Crystal  Space group  Theory  Result
La2CuAu3Ga4  P-4m2  r2SCAN  Au 5d electron count per atom (filled states) 9.5; centroid of the occupied Au 5d PDOS (E_F = 0) -5.27 eV; Ga 4s electron count per atom (filled states) 1.3; centroid of the occupied Ga 4s PDOS (E_F = 0) -6.49 eV; Ga 4p electron count per atom (filled states) 2.3; centroid of the occupied Ga 4p PDOS (E_F = 0) -2.88 eV
DyTmO2(CN2)  P3m1  r²SCAN shifted to the HSE06 gap  RI at 589 nm (polarization ⊥ c) 1.86; n_c(589 nm) 2.22